Calculations on fluorinated m-ZrO2(-111) (18.0 F/nm²) with adsorbed NH2 (coverage 0.75 per nm², intact) with r2SCAN+rVV10 (remark: the surface is metastable, as it has a lower form) yield a closest bonding distance of adsorbate N to surface Zr of 2.38 Å and a maximum change in N–H bond length upon adsorption of -0.006 Å. With r2SCAN+rVV10, we obtain for NH3 on an initially clean (100) surface of ZrN (coverage 0.73 per nm², intact) (remark: the program warned about an electronic state) a closest bonding distance of adsorbate N to surface Zr of 2.44 Å and a maximum change in N–H bond length upon adsorption of 0.003 Å. Calculations on NH3 adsorbed on Si-terminated ZrSi2(021) (axes c < a < b) with rev-vdW-DF2 yield a shortest interfacial N–Zr bond, adsorbate N to surface Zr of 2.43 Å and an intramolecular N–H bond length of the adsorbed species of 1.03 Å.